DFT results

DFT-r2SCAN gives ZrSi₂ (space group Cmcm) (C49-type, c < a < b, uniaxial tensile stress along [100], other stress components zero) a minimum phonon frequency over q-points commensurate with a small supercell at a tensile strain of 7.5% (excluding acoustic modes at Γ, imaginary given as negative) of 2.80 THz.
DFT-r2SCAN gives ZrN (space group Fm3̄m) (uniaxial deformation normal to the (111) planes, Poisson effect suppressed) (remark: past the first instability in r2SCAN) a minimum phonon frequency over q-points commensurate with a small supercell at a tensile strain of 18% (excluding acoustic modes at Γ, imaginary given as negative) of -2.05 THz, a minimum phonon frequency over q-points commensurate with a small supercell at a tensile strain of 21% (excluding acoustic modes at Γ, imaginary given as negative) of -5.35 THz, a minimum phonon frequency over q-points commensurate with a small supercell at a tensile strain of 24% (excluding acoustic modes at Γ, imaginary given as negative) of -7.35 THz and a minimum phonon frequency over q-points commensurate with a small supercell at a tensile strain of 39% (excluding acoustic modes at Γ, imaginary given as negative) of -12.27 THz.